First-principles data

Q: What does HSE06+SOC give for MgSe/ZnSe on Hg0.0625Cd0.9375S(001)?
A: The conduction band offset ΔEc (positive if lower in MgSe) is -0.499 eV, the valence band offset ΔEv (positive if lower in ZnSe) is -0.977 eV, the calculated band gap of MgSe is 3.526 eV and the calculated band gap of ZnSe is 2.050 eV.